1. NF3 over fluorinated rutile SnO2(110) bearing F at 4.7 nm⁻² in terminal and 4.7 nm⁻² in bridging sites, molecular adsorbate, areal density 0.78 nm⁻²: r2SCAN+rVV10 shortest nonbonded F···Sn distance between adsorbate F and surface Sn 3.54 Å, largest Δr(F–N) upon adsorption 0.007 Å